DFT results

Within PBE, the (101) surface of HfWO4 in P4/mmm, #123 (t_film = 11.6 Å) is found to have a calculated energy band gap of 0.00 eV.
Within PBEsol, the point defect Ga_Ta in Ta3SiC4 in P-43m, #215 (8.33% Ga doping) is found to have a mean density of states in a window of roughly ±0.4 eV centred on EF of 0.488 states/eV per atom.
Within r2SCAN+rVV10, the (001) surface of pyrite CuS2 (t_film = 11.4 Å) is found to have a work function Φ of 5.31 eV.
The neutral point defect V_In (site 1 of 3) in In3Al2P3As2 in Cm, #8 (pure-element reservoirs, 30-atom supercell) was studied in LDA (remark: doubtful: it includes the strain energy of another functional's geometry), where its formation energy E_f equals 4.07 eV.
ScIn3AlGaN6 in Cm, #8 was studied in PBEsol, where its mean bond length at the Al site for 4-fold coordination equals 1.951 Å and its mean bond length at the Ga site for 4-fold coordination equals 1.999 Å.
The (311) surface of Al in Fm-3m (6.1 Å film) was studied in PBEsol, where its mean density of states in a window of roughly ±0.2 eV centred on EF equals 0.365 states/eV per atom.
The (010) surface of Ba3P4 in Fdd2 (18.3 Å film) was studied in r2SCAN, where its calculated energy band gap equals 0.62 eV.
A neutral O vacancy (3-fold site) in CuFeMn2O6 in R3 (40-atom cell, from the pure elements) was studied in r2SCAN (remark: doubtful: it includes the strain energy of another functional's geometry), where its formation energy E_f equals 3.75 eV.